Simulation summary

* Sr$_6$HfO$_8$ in Fm-3m, No. 225: r²SCAN self-trapped hole level depth 1.70 eV, self-trapping energy of the hole polaron 0.623 eV
* PdW$_7$Se$_{16}$ in P1, No. 1: r2SCAN+rVV10 magnetization M 0.00 μ_B/atom
* Mg$_2$Ga$_2$SeS$_4$ in P3m1, No. 156: the RPA on parting layers (on PBEsol's orbitals, with r2SCAN+rVV10's spacing and relaxation) RPA exfoliation energy 13.1 meV/Å^2
* BaGa$_2$As$_2$ in P2$_1$/c, No. 14: the study of doping limits (r2SCAN, against HSE06's band edges) depth of the n-type pinning level below the bottom of the conduction band 0.216 eV, p-type dopability limit above the valence band edge -0.44 eV